- V4(P4O13)(PO4)(P2O7) (No. 2): r2SCAN+U average Bader volume per V atom 7.7 Å3, average Bader volume per P atom 2.8 Å3, average Bader volume per O atom 15.2 Å3
- C20H24N2O14Rb2 (No. 2): r2SCAN+rVV10 average Bader volume per Rb atom 26.4 Å3, average Bader volume per C atom 8.0 Å3, average Bader volume per O atom 18.2 Å3, average Bader volume per N atom 10.7 Å3, average Bader volume per H atom 3.8 Å3
- CaEuP2O7 (No. 2): r2SCAN meta-GGA average Bader volume per Ca atom 12.1 Å3, average Bader volume per Eu atom 18.6 Å3, average Bader volume per P atom 2.8 Å3, average Bader volume per O atom 15.5 Å3
- ZrTa2Ga2 (No. 127): r2SCAN meta-GGA average Bader volume per Zr atom 15.2 Å3, average Bader volume per Ta atom 18.5 Å3, average Bader volume per Ga atom 17.5 Å3
- C4H4O6Pb (No. 19): r2SCAN+rVV10 average Bader volume per Pb atom 21.1 Å3, average Bader volume per H atom 3.4 Å3, average Bader volume per C atom 5.3 Å3, average Bader volume per O atom 14.5 Å3
- Bi3SnO7 (No. 20): r2SCAN meta-GGA average Bader volume per Bi atom 17.4 Å3, average Bader volume per Sn atom 10.2 Å3, average Bader volume per O atom 14.1 Å3
- RbAgPu2Te4 (No. 63): r2SCAN+rVV10 average Bader volume per Rb atom 28.2 Å3, average Bader volume per Ag atom 22.7 Å3, average Bader volume per Pu atom 23.5 Å3, average Bader volume per Te atom 44.0 Å3
- Na3NbS4 (No. 43): r2SCAN meta-GGA average Bader volume per Na atom 9.9 Å3, average Bader volume per Nb atom 14.3 Å3, average Bader volume per S atom 36.8 Å3
- CsAuBr2Cl (I4/mmm): r2SCAN+rVV10 average Bader volume per Cs atom 39.0 Å3, average Bader volume per Au atom 20.9 Å3, average Bader volume per Br atom 34.2 Å3, average Bader volume per Cl atom 31.1 Å3
- YSc2As3 (Immm): r2SCAN meta-GGA average Bader volume per Y atom 14.9 Å3, average Bader volume per Sc atom 11.4 Å3, average Bader volume per As atom 31.3 Å3
- Sc2TiZnO (No. 123): r2SCAN meta-GGA average Bader volume per Sc atom 11.8 Å3, average Bader volume per Ti atom 14.4 Å3, average Bader volume per Zn atom 28.6 Å3, average Bader volume per O atom 11.0 Å3
- La5In2Te2 (No. 64): r2SCAN+rVV10 average Bader volume per La atom 27.2 Å3, average Bader volume per In atom 38.2 Å3, average Bader volume per Te atom 43.3 Å3